DFT results

Calculations on the gas-phase reaction Fe(chd)(CO)3 → Fe(chd)(CO)2 + CO (chd: 1,3-cyclohexadiene) with CCSD(T)//PBE0-D3(BJ) (remark: a ground state's spin is unsure; a large T1 diagnostic) yield a bond dissociation enthalpy at 298 K of 184.5 kJ mol⁻¹.
Calculations on H2* on Rh(111) at an acac precoverage of 1.3 nm⁻² (1.57 nm² cell, acac: acetylacetonate) with rev-vdW-DF2 (remark: it may split as it lands) yield a nearest surface Rh distance from adsorbate H of 1.68 Å and a d_H–H of the adsorbed species of 0.93 Å.